Simulation summary

Crystal & Symmetry & System & Theory & Remark & Result \\
\hline
the gas-phase reaction ZnMe2(thf) → ZnMe2 + THF & - & thf: tetrahydrofuran & ωB97M-V//PBE0-D3(BJ) & not checked against measurements & bond dissociation enthalpy (BDE) at 298 K 27.8 kJ mol⁻¹; Gibbs energy change on reaction at 298 K and 1 bar -15 kJ mol⁻¹; Gibbs energy change on reaction at 500 K and 1 bar -46 kJ mol⁻¹; Gibbs energy change on reaction at 700 K and 1 bar -76 kJ mol⁻¹ \\
aqueous conversion of [Cu(H$_{2}$O)$_{4}$]⁺ and N$_{2}$H$_{4}$ into [Cu(N$_{2}$H$_{4}$)(H$_{2}$O)$_{3}$]⁺ and H$_{2}$O & - & ligand, in any protonation state: hydrazine & r2SCAN-D4/SMD//B3LYP-D4 with 12 explicit outer waters & the same calculation in ωB97M-V/SMD missed its lab check; the method's mean absolute error on like measurements is 1.9 log units & log K for binding at 25 °C 6.2 \\
adsorbed SiCl$_{4}$ on Si(111):OH with every surface Si site bearing one OH & - & coverage 0.87 × 10¹⁴ cm⁻², molecular state & rev-vdW-DF2//r2SCAN+rVV10 & not checked against measurements; an idealized termination & binding energy to the surface (negative if bound) -0.30 eV \\
SnO$_{2}$:W (P42/mnm, 6.25% of the Sn sublattice, [W] = 1.7×10²¹ cm⁻³) & - & neutral dopants arranged periodically, fixed undoped r2SCAN cell, without spin-orbit interaction & TASK on r2SCAN geometries & not checked against measurements; dopant states pin the Fermi level, so the carrier count is an estimate & mean energy of the lowest majority-spin W d level in the conduction band (above the valence band edge) 3.45 eV; bottom of the lowest majority-spin W d level in the conduction band (above the valence band edge) 3.38 eV; top of the lowest majority-spin W d level in the conduction band (above the valence band edge) 3.50 eV; occupied fraction of the lowest W d-derived majority-spin level inside the conduction band 76 %; share on W of the lowest majority-spin W d level in the conduction band 70 % \\
Ag-doped Σ3 (112)[1-10] symmetric tilt grain boundary in bcc Mo & - & 1 solute atom per 0.73 nm² & r2SCAN & only its sign was checked against measurements & change in Griffith work of interfacial separation per solute atom (Rice-Wang, negative if embrittling), solute kept at the site where cleavage finds it -1.44 eV; change in work of separation per area, solute retained at the site exposed by cleavage -0.32 J m⁻² \\
MoOBr$_{3}$* → MoOBr$_{2}$* + Br* on the Si-terminated Mo$_{3}$Si(110) surface & - & - & optB88-vdW//rev-vdW-DF2 & the same calculation in rev-vdW-DF2 missed its lab check; no saddle, as the path falls straight to the products & E$_{max}$(proposed path) − E(adsorbed reactant) 0.01 eV \\
non-crystalline In-Zn oxide of metal composition In:Zn = 1:5 & - & O atom (neighbours Zn at 1.99 Å (which has 4 O), Zn at 2.00 Å (3 O), Zn at 2.01 Å (4 O), Zn at 2.15 Å (4 O); 2.68 Å from the defect) at an O vacancy (charge +1; the missing O was bonded to 4 Zn; nearest metals Zn at 1.8 Å, Zn at 2.1 Å, Zn at 2.3 Å, Zn at 2.6 Å and Zn at 3.6 Å) & LAK on r2SCAN geometries & not checked against measurements; a learned potential made the glass; it may ionize in a larger cell; this form is never the stable one in HSE06 & contact hyperfine parameter for O-17 -46.3 MHz; smallest-magnitude principal value of the ¹⁷O hyperfine tensor -39.2 MHz; intermediate-magnitude principal value of the ¹⁷O hyperfine tensor -39.3 MHz; principal ¹⁷O hyperfine coupling constant of largest magnitude -60.4 MHz \\
Rh(Cu) Σ11 (113)/[1-10] symmetric tilt grain boundary, fcc Rh host with Cu at the boundary & - & 1 solute atom per 0.84 nm² & RPBE & only its sign in r2SCAN was checked against measurements & Rice-Wang change in work of separation per solute atom, solute at its most stable site on either fracture surface (negative if embrittling) -0.43 eV \\
*CH$_{3}$CH$_{2}$CH$_{3}$ → *CH$_{3}$CH$_{2}$CH$_{2}$ + *H over Ru(10-15) & - & - & rev-vdW-DF2 & not checked against measurements & reaction energy E$_{rxn}$, non-interacting separate adsorbates -0.35 eV \\
Si$_{2}$N$_{2}$O & #36 & interstitial Cu atom, minimum-energy geometry along the jump path & r2SCAN & not checked against measurements & lowest principal elastic dipole moment at charge +1 and E$_{F}$ = E$_{v}$ (positive sign: defect expands the lattice) -8.4 eV; middle principal elastic dipole moment at charge +1, Fermi level at VBM (sign convention: positive expands the crystal) -7.4 eV; largest eigenvalue of the defect force-dipole tensor at charge +1, with the Fermi level at the valence band edge (positive when the defect expands the lattice) -5.3 eV \\
rutile TiO$_{2}$ supercell (8 formula units) with 1 Er and 1 Ta substituting for Ti atoms & - & minimum-energy configuration among those examined, no residual stress, sp. gr. Cm & r2SCAN+rVV10 & not checked against measurements & mean titanium–ligand distance 1.946 Å; length of the shortest bond to any titanium atom 1.828 Å; effective number of nearest neighbors around Ti 5.5; maximum displacement d$_{max}$ of Ti from its ideal site 0.25 Å; mean erbium–ligand distance 2.172 Å; length of the shortest bond to any erbium atom 2.143 Å \\
bare Ru(0001) versus amorphous TiO2 with 4.1 OH per nm² & - & initial uptake of tricarbonyl(trimethylenemethane)ruthenium after the inhibitor acetylacetone (enol) (100 Pa; a full layer wherever it stays), precursor at 10 Pa & transition-state theory on r2SCAN+rVV10 (no better than guessing on published processes) & this method missed its lab check on sticking probabilities; first steps on ideal surfaces, not a film's selectivity; one patch of a glass that a learned potential made; the limits are for a further step that takes 1 s or no time; this approach missed its lab check on selectivity; uptake on Ru(0001) is rough & log10 uptake-rate ratio, Ru(0001) over TiO$_{2}$, at 150 °C (lower bound) 5.5; upper limit of log10 of the uptake rate on Ru(0001) over that on TiO$_{2}$ at 150 °C 8.4 \\
amorphous Ta$_{2}$O$_{5}$ film surface with an areal OH density of 4.7/nm² & - & reaction MoCl5 → MoCl4* + Cl* at a full inhibitor layer of acetic acid (bound by AcOH + OH* → C2H3O2* + H2O; 3.9 per nm²), less one molecule per cell,, cell footprint 1.27 nm² & r2SCAN+rVV10 & one patch of a glass that a learned potential made; the slab has a lower form & d$_{TS}$(Mo–O), reacting atoms 2.64 Å; d$_{TS}$(Cl–Ta), reacting atoms 2.79 Å; d$_{TS}$(Mo–Cl), reacting atoms 2.38 Å; d$_{TS}$(O–Ta), reacting atoms 2.09 Å \\
Cl substituting for Ni at the Σ5 (310)[001] symmetric tilt grain boundary in fluorite NiSi$_{2}$ & - & 1 solute atom per 0.92 nm² & PBEsol & not checked against measurements; the solute relaxes over 1 Å off that site & minimum segregation energy over all sites, relative to a substitutional site in bulk NiSi$_{2}$ (negative if bound) -2.98 eV \\
vacant O site with 2 of the surrounding O atoms replaced by 2 N near the SiO$_{2}$/InGaZnO$_{4}$ interface (both amorphous, model 2) & - & distance from interface 1 into the amorphous InGaZnO$_{4}$: 1.2 Å & HISS & one site in one model; shallow levels aren't counted; includes a wider rearrangement of the stack & lowest-formation-energy charge state with the Fermi level at the valence band edge of amorphous InGaZnO$_{4}$ 3 e; defect charge state with the Fermi level at the conduction band edge of amorphous InGaZnO$_{4}$ 0.00 e \\
wurtzite AlN with Sc on 25% of the cation sites & - & (0001) film at +2% biaxial strain, one quasi-random Al36Sc12N48 cell, single domain & r2SCAN+rVV10 & - & clamped-ion term e33^(0) -0.36 C/m²; ion-relaxation contribution to e33 3.23 C/m²; clamped-ion component C33 of the elastic tensor 360 GPa \\